When Li3NiMn2O6 [C2] is calculated with r2SCAN+U, the heat of formation is -1.98 eV atom⁻¹.

We ran r2SCAN meta-GGA on AcGe2Pt [Cmcm] and found that its heat of formation is -0.97 eV atom⁻¹.

We ran rev-vdW-DF2 on tin(IV) hydride (SnH4) [Fd-3m] and found that its heat of formation is 0.24 eV atom⁻¹.

When AuNa2 [I4/mcm] is calculated with r2SCAN meta-GGA, the modulus of elasticity in shear is 12 GPa and the Young's modulus is 32 GPa.

When Mn2FeOF5 [Pca21] is calculated with r2SCAN+U, the maximum atomic magnetic moment μ_max is 4.23 μ_B and the magnetisation μ_0M is 0.00 T.

We ran r2SCAN meta-GGA on LaSbF8 [Cccm] and found that its V/N is 17.9 Å³ per atom.

When Ga4GdNi [Cmcm] is calculated with r2SCAN meta-GGA, the heat of formation is -0.56 eV atom⁻¹.

When Fe3GeO12Sm4 [P-1] is calculated with HSE06 hybrid DFT (remark: 4f moments left out), the maximum atomic magnetic moment μ_max is 3.99 μ_B, the magnetisation μ_0M is 0.20 T and the energy gain of the FM state over the most stable alternative spin configuration is -128 meV per magnetic atom.

We ran r2SCAN meta-GGA on Cs2CoMn2S4 [C222] and found that its size of the bipolar splitting is 0.00 eV.

We ran r2SCAN+rVV10 on potassium hexabromohafnate (K2HfBr6) [I4/m] and found that its density ρ is 4.29 g/cm^3, its ΔE vs. competing phases is 6 meV/atom and its cohesive energy E_c is 3.76 eV atom⁻¹.

When I2Mn2PtTe3 [P63/mmc] is calculated with r2SCAN+rVV10, the maximum atomic magnetic moment μ_max is 4.43 μ_B, the magnetisation μ_0M is 0.00 T and the energy gain of the FM state over the most stable alternative spin configuration is -87 meV per magnetic atom.

We ran r2SCAN meta-GGA on LiAgI2 [P4/mmm] and found that its density ρ is 5.40 g/cm^3 and its cohesive energy E_c is 2.55 eV atom⁻¹.